formula  space group  case  method  result
Ca3NCl3  I4132  (411) surface  r2SCAN  E_surf 0.44 J/m²
SnAu2Th2  P4/mbm, #127  -  r2SCAN  formation enthalpy -0.74 eV atom⁻¹
Cu2SrGeS4  P3221, #154  V_Cu^{0} defect, Cu-rich limit  r2SCAN  formation enthalpy 0.50 eV
Mg16Te8SeS7  I-4, #82  -  HSEsol  calculated band gap 3.30 eV